compound	space group	case	theory	remark	result	measured
hexagonal gallium arsenide GaAs	P63mc, No. 186	in the GaP lattice	GGA-PBEsol	-	lowest optical phonon at the zone centre (negative if imaginary) 32.97 cm⁻¹	-
orthorhombic GeZnO2	Pmc21, No. 26	-	WC	-	formation energy -1.38 eV per atom	-
tetragonal Ag2K2SeTe	P4mm, No. 99	under uniaxial strain of +1.6% in the [001] direction	GGA-PBEsol	-	mean transverse strain -0.482 %	-
rhombohedral Ti-W compound TiW	R-3m, No. 166	-	PET-OMat-S (machine-learned potential)	-	volume 16.6 Å³ per atom	-
BaSnF6	R-3	-0.75% biaxial strain in the (0001) plane	PET-OMAD-S (machine-learned potential)	-	energy relative to the unstrained cell 0.478 meV/atom; mean in-plane stress, positive in tension -0.727 GPa	-
rhombohedral Co-Cu-Sn compound CoCu5Sn6	R-3, No. 148	-	SevenNet-l3i5 (machine-learned potential)	-	volume 18.8 Å³ per atom	-
cubic calcium strontium tin oxide CaSrSn2O6	Fm-3m, No. 225	-	r2SCAN+D3(BJ)	-	hole mass (harmonic mean over directions) 1.033 m_e	-
tetragonal barium tin titanium oxide Ba3SnTi2O9	P4/mmm, No. 123	-	GGA-PBE	-	volume 13.6 Å³ per atom	-
vaterite-type GdBO3	C2/c, No. 15	-	PBE+U	-	formation energy -3.50 eV per atom	-
beta-Sn3N4	-	[0001] axis strained by -4.5%, remaining dimensions unchanged	r²SCAN	-	theoretical smallest direct gap 0.703 eV	unstrained Sn3N4 (γ, spinel, Fd-3m): band gap = 1.55 eV
chalcopyrite ZnGeAs2	I-42d, No. 122	under uniaxial strain of +0.5% in the [001] direction	PBE+D3(BJ)	-	theoretical band gap 0.19 eV	unstrained ZnGeAs2 (chalcopyrite, I-42d): band gap = 1.15 eV (at Γ)
rhombohedral barium strontium titanium oxide BaSrTi2O6	R3m, No. 160	-2.4% (0001) biaxial strain	rigid-ion Morse (force field)	doubtful	volume 12.0 Å³ per atom	-